Crystal, System, Method, Remark, ΔE vs. H(ads) [eV]
atomic hydrogen occupying a subsurface interstice of the stepped Mo(321) facet, "most favorable subsurface site in the 2.15–4.3 Å depth range for the most weakly adsorbed atom at a coverage of 14.4 H atoms per nm² (8 per supercell), the rest left on the surface", BEEF-vdW on rescaled rev-vdW-DF2 geometries, the same calculation in rev-vdW-DF2 missed its lab check on pure metals, 1.04
interstitial hydrogen just below the silicon-terminated (112) surface of tetragonal WSi2, "weakest-bound of 8 H_ads per cell (9.7 nm⁻²) taken to its lowest-energy H_sub site ≤ 2.15 Å deep, the rest remaining H_ads", rev-vdW-DF2, this method missed its lab check on pure metals, 1.16
subsurface interstitial H under the Cu(111) surface, "the most weakly bound atom of an adsorbed layer of 15.8 H atoms/nm² (8 per cell), with the others left on the surface, most stable site up to 2.15 Å deep", r2SCAN+rVV10 on rescaled rev-vdW-DF2 geometries, "the same calculation in rev-vdW-DF2 missed its lab check on pure metals; metastable, as a structure with another adatom moved lies lower", 0.40
atomic hydrogen occupying a subsurface interstice of the stepped Ir(211) facet, "most favorable subsurface site in the 2.15–4.3 Å depth range for the most weakly adsorbed atom at a coverage of 9.6 H atoms per nm² (7 per supercell), the rest left on the surface", r2SCAN+rVV10 on rescaled rev-vdW-DF2 geometries, the same calculation in rev-vdW-DF2 missed its lab check on pure metals, 1.57
subsurface H interstitial in Rh(111), "most favorable subsurface site in the 2.15–4.3 Å depth range for the most weakly adsorbed atom at a coverage of 14.2 H atoms per nm² (8 per supercell), the rest left on the surface", BEEF-vdW on rescaled rev-vdW-DF2 geometries, the same calculation in rev-vdW-DF2 missed its lab check on pure metals, 0.68
interstitial hydrogen just below the silicon-terminated (112) surface of tetragonal MoSi2, "weakest-bound of 8 H_ads per cell (9.7 nm⁻²) taken to its lowest-energy H_sub site ≤ 2.15 Å deep, the rest remaining H_ads", BEEF-vdW on rescaled rev-vdW-DF2 geometries, the same calculation in rev-vdW-DF2 missed its lab check on pure metals, 1.12
Al/Sc-terminated Al3Sc(111) with H in a subsurface interstitial position, "weakest-bound of 9 H_ads per cell (10.3 nm⁻²) taken to its lowest-energy H_sub site ≤ 2.15 Å deep, the rest remaining H_ads", rev-vdW-DF2, this method missed its lab check on pure metals, 0.18
subsurface H interstitial at the Al-terminated θ-CuAl2(001) surface, "weakest-bound of 7 H_ads per cell (9.6 nm⁻²) taken to its lowest-energy H_sub site ≤ 2.15 Å deep, the rest remaining H_ads", r2SCAN+rVV10 on rescaled rev-vdW-DF2 geometries, the same calculation in rev-vdW-DF2 missed its lab check on pure metals, 0.23
interstitial H in the subsurface of Si-terminated PtSi(011), "axes b < a < c, 1.3 H atoms/nm², most stable site 2.37 to 4.73 Å deep", rev-vdW-DF2, "this method missed its lab check on pure metals; reference state: run without spin, though it may be magnetic", 2.02
interstitial H in the subsurface of Si-terminated IrSi(011), "axes b < a < c, the most weakly bound atom of an adsorbed layer of 10.2 H atoms/nm² (8 per cell), with the others left on the surface, most stable site 2.15 to 4.3 Å deep", BEEF-vdW on rescaled rev-vdW-DF2 geometries, "the same calculation in rev-vdW-DF2 missed its lab check on pure metals; a whole plane shifted sideways, so it may depend on the slab's size", 1.58
subsurface interstitial H under the Ru(0001) surface, "the most weakly bound atom of an adsorbed layer of 15.7 H atoms/nm² (9 per cell), with the others left on the surface, most stable site 2.15 to 4.3 Å deep", r2SCAN+rVV10 on rescaled rev-vdW-DF2 geometries, the same calculation in rev-vdW-DF2 missed its lab check on pure metals, 0.88
interstitial H in the subsurface of Si-terminated CoSi2(111), "most favorable subsurface site in the 2.58–5.16 Å depth range for the most weakly adsorbed atom at a coverage of 10.1 H atoms per nm² (5 per supercell), the rest left on the surface", rev-vdW-DF2, this method missed its lab check on pure metals; the thin clean slab is slightly more stable with its upper planes slid, 1.20
subsurface interstitial H under the Al-terminated Al3Ta(110) surface, "the most weakly bound atom of an adsorbed layer of 10.0 H atoms/nm² (7 per cell), with the others left on the surface, most stable site 2.15 to 5 Å deep", rev-vdW-DF2, this method missed its lab check on pure metals, 0.72
Co/Si-terminated CoSi(100) with H in a subsurface interstitial position, "most favorable subsurface site in the 2.15–4.3 Å depth range for the most weakly adsorbed atom at a coverage of 10.3 H atoms per nm² (8 per supercell), the rest left on the surface", r2SCAN+rVV10 on rescaled rev-vdW-DF2 geometries, "the same calculation in rev-vdW-DF2 missed its lab check on pure metals; the slab may have a lower magnetic state; metastable, as a structure with two adatoms bonded lies lower; reference state: metastable, as a structure with two adatoms bonded lies lower", 1.25
subsurface interstitial H under the Al-terminated RuAl(100) surface, "the most weakly bound atom of an adsorbed layer of 9.8 H atoms/nm² (7 per cell), with the others left on the surface, most stable site 2.15 to 4.3 Å deep", BEEF-vdW on rescaled rev-vdW-DF2 geometries, the same calculation in rev-vdW-DF2 missed its lab check on pure metals, 0.76